Computed values

I41md TaP(103) on R-3m NaInSe2(10-14) / r2SCAN+rVV10 / closest atomic contact across the interface 2.36 Å / potential step due to the interface dipole 1.08 eV
Fm-3m PbS(110) on top of Fd-3m Bi2Sn2O7(110) / r2SCAN+rVV10 / ideal work of separation (W_sep) 0.42 J m-2 / closest atomic contact across the interface 2.29 Å / potential step due to the interface dipole 0.21 eV
Al0.5Ga0.5As0.25P0.75/Al0.0625Ga0.9375As0.1875P0.8125 heterojunction on Al0.1875Ga0.8125P(001) / HSE06+SOC / conduction band step from Al0.5Ga0.5As0.25P0.75 to Al0.0625Ga0.9375As0.1875P0.8125 0.262 eV / valence band step from Al0.0625Ga0.9375As0.1875P0.8125 to Al0.5Ga0.5As0.25P0.75 -0.199 eV / computed energy gap of Al0.5Ga0.5As0.25P0.75 1.993 eV / computed energy gap of Al0.0625Ga0.9375As0.1875P0.8125 2.056 eV
Ru3Lu on amorphous HfO2 / r²SCAN (remark: a learned potential made the glass) / Φm of the separated electrode 3.216 eV / unrelaxed interfacial separation energy per unit area 3.144 J m-2
ScNi on H-terminated diamond(110) / r²SCAN / interfacial energy per unit area (γ_int) 0.54 J m-2
Im-3m W(110) on top of P4/nmm SnO(001) / r2SCAN+rVV10 / closest atomic contact across the interface 2.82 Å / potential step due to the interface dipole 0.82 eV
GaN(000-1) contacted by ScRe2 / r²SCAN / interfacial energy per unit area (γ_int) 0.20 J m-2
Fm-3m Cu(100) on top of P-3m1 CaMg2N2(0001) / r2SCAN+rVV10 (remark: this method failed a lab check: work of separation) / ideal work of separation (W_sep) 1.28 J m-2
I41/amd HfSiO4(100)/P42/mnm MgH2(110) heterojunction / r2SCAN+rVV10 with HSE06 band edges / valence band step from MgH2 to HfSiO4 -2.19 eV / conduction band step from MgH2 to HfSiO4 0.22 eV
Fm-3m Al(100) contact on Pnma TaVO5(100) / r2SCAN+rVV10 with HSE06 band edges (remark: this method failed a lab check: a barrier's change between two metals on one substrate) / electron injection barrier 0.02 eV / hole injection barrier 3.48 eV
I-42d ZnGeAs2(100)/P-4m2 InGaP2(001) [zincblende (100)] heterojunction, fit 3 / r2SCAN+rVV10 (remark: not checked against measurements) / valence band step from InGaP2 to ZnGeAs2 0.44 eV / conduction band step from InGaP2 to ZnGeAs2 -0.35 eV
amorphous SiO2 gate dielectric on SiGe3 / r2SCAN with hybrid band edges (remark: a learned potential made the glass; this method failed its lab check) / CBO (SiO2 minus SiGe3) 3.938 eV / VBO (barrier for holes from SiGe3 into SiO2) 5.075 eV